Calculated properties

SevenNet-0+D3(BJ) (machine-learned potential) predicts that Bi4S3Se3 (C2/m) has a shear modulus (Hill average) of 15.36 GPa, a Young's modulus (Hill average) of 41.20 GPa and a Poisson's ratio (Hill average) of 0.341.
DFT (PBE) predicts that Zn₄SO₃ (P4̄3m, cubic) has a shear modulus (Hill average) of 37.73 GPa, a Young's modulus (Hill average) of 101.4 GPa, an energy of mixing from ZnO and ZnS in the F-43m structure of 74.31 meV/atom, a Poisson's ratio (Hill average) of 0.344, a longitudinal speed of sound in a polycrystal of 5.609 km/s and a transverse speed of sound in a polycrystal of 2.737 km/s.
MACE-MPA-0 (machine-learned potential) predicts that Mg₃Cd₃Se₄S₂ (Cm, monoclinic) has a shear modulus (Hill average) of 15.59 GPa, a Young's modulus (Hill average) of 41.94 GPa, a highest zone-centre vibration of the computed cell of 296.7 cm⁻¹, an energy of mixing from MgCdS2 and MgCdSe2 in the P3m1 structure of 2.463 meV/atom, a Poisson's ratio (Hill average) of 0.345 and a longitudinal speed of sound in a polycrystal of 4.062 km/s.
EAM (force field) predicts that FeCo2Ni (I-4m2) has a shear modulus (Hill average) of 56.79 GPa, a Young's modulus (Hill average) of 152.4 GPa, an elastic constant C11 of 193.4 GPa, an elastic constant C12 of 142.3 GPa, an elastic constant C13 of 148.0 GPa and an elastic constant C33 of 186.4 GPa.